Computed values

1. thermal ALD of TiAl on Al-terminated γ-TiAl(110) from TiCpCl3, then AlCl3, then H2, doses: 10 Pa for 2 s then 100 Pa for 10 s then 100 Pa for 10 s, with 5 s purges: a mean-field microkinetic model on optB88-vdW//rev-vdW-DF2 (worse than guessing on published processes) (remark: this model missed its lab check; the model has no sink for the precursor's carbon, so any that stays limits growth; saturation is unsure, as dense layers rebuild the surface; etching, with solid TiC favoured; that may be false, as this functional puts deposition too far uphill; the amount may depend on the film's assumed reach) net Al growth per cycle (300 °C) -7.5 atoms/nm², net Ti growth per cycle (300 °C) -7.5 atoms/nm²
2. Ge on In's site beside a vacancy of Se in free-standing monolayer InSe: r2SCAN+rVV10 (remark: not checked against measurements) binding energy (positive if they attract) (between neutral defects) 0.68 eV